First-principles data

[LC-ωPBE-D3(BJ)/SMD//B3LYP-D4] aqueous cleavage of the Sb-O bond of Sb(OH)2-OSb(OH)2 (a cluster model of the native oxide of a III-V compound of Sb) by H3PO4, 3 additional explicit water molecules, 1 M etchant, associative mechanism (remark: this method missed its lab check; the change with temperature is unreliable): log10 of the Eyring rate constant per bond (s⁻¹) at 80 °C and 1 M etchant = 8.2, log10 of the Eyring rate constant per bond (s⁻¹) at 160 °C and 1 M etchant = 6.8
[PBE0-D3(BJ)/SMD//B3LYP-D4] aqueous Ga(OH)2(H2O)-PH2 + H3PO4 reaction (Ga–P cleavage, GaP cluster model), with 3 extra explicit water molecules and 1 M etchant, route where the new group first attaches to the metal (remark: this method missed its lab check; the change with temperature is unreliable; the metal has fewer neighbors than in many solids, so may react far more easily than its film; the metal may hold too few waters; ωB97M-V's barriers on metals are below measured ones): log10 of the Eyring rate constant per bond (s⁻¹) at 80 °C and 1 M etchant = 3.9, log10 of the Eyring rate constant per bond (s⁻¹) at 160 °C and 1 M etchant = 5.4
[r2SCAN-D4/SMD//B3LYP-D4] HF2⁻-mediated Si–Ge bond scission in the SiGe model cluster SiH3-GeH3 in water, 3 additional explicit water molecules, 1 M etchant, associative mechanism (remark: this method missed its lab check; the change with temperature is unreliable; ωB97M-V's barriers for Ge and SiGe are far above those from measured etch rates): log10 of the Eyring rate constant per bond (s⁻¹) at 80 °C and 1 M etchant = 0.9
[ωB97M-V/C-PCM//B3LYP-D4] Si-O bond breaking by HF2⁻ in the water-solvated Si(CH3)2(OH)-OSi(OH)3 cluster model of a low-permittivity organosilicate, direct reaction in 1 M etchant without forming an adduct, 3 extra explicit solvent waters (remark: this method missed its lab check; the change with temperature is unreliable; a lower path may exist): log10 of the Eyring rate constant per bond (s⁻¹) at 80 °C and 1 M etchant = -0.8
[r2SCAN-D4/SMD//B3LYP-D4] oxidation of the Si–Si bond in the silicon cluster model SiH2(OH)-SiH3 by HO2⁻ in aqueous solution, 3 additional explicit water molecules, 1 M etchant, stepwise oxidation (remark: this method missed its lab check; the change with temperature is unreliable): log10 of the Eyring rate constant per bond (s⁻¹) at 80 °C and 1 M etchant = 8.3
[ωB97M-V/C-PCM//B3LYP-D4] aqueous cleavage of the Zn-O bond of Zn(OH)(H2O)2-OSn(OH)3 (a cluster model of an oxide of In, Ga, Zn or Sn, such as IGZO or ITO) by F⁻, with 3 extra explicit water molecules and 1 M etchant, route where the new group first attaches to the metal (remark: this method missed its lab check; the change with temperature is unreliable; the metal has fewer neighbors than in many solids, so may react far more easily than its film; the metal may hold too few waters; ωB97M-V's barriers on metals are below measured ones; forms with a further bridge, which can be much lower, were left out): log10 of the Eyring rate constant per bond (s⁻¹) at 80 °C and 1 M etchant = 6.5
[r2SCAN-D4/SMD//B3LYP-D4] the aqueous cleavage of the Sc-N bond of Sc(OH)2(H2O)-NHSc(OH)2(H2O) (a cluster model of ScN) by HF2⁻, 3 further explicit waters, etchant at 1 mol/L, a path on which the metal first binds the new group (remark: this method missed its lab check; the change with temperature is unreliable; the metal has fewer neighbors than in many solids, so may react far more easily than its film; the metal may hold too few waters; ωB97M-V's barriers on metals are below measured ones; forms with a further bridge, which can be much lower, were left out): log10 of the Eyring rate constant per bond (s⁻¹) at 80 °C and 1 M etchant = 6.5
[r2SCAN-D4/SMD//B3LYP-D4] aqueous Si(OSiH3)2(OH)-OSiH3 + NH3 reaction (Si–O cleavage, SiO2 cluster model), 3 additional explicit water molecules, 1 M etchant, associative mechanism (remark: this method missed its lab check; the change with temperature is unreliable): log10 of the Eyring rate constant per bond (s⁻¹) at 80 °C and 1 M etchant = -4.2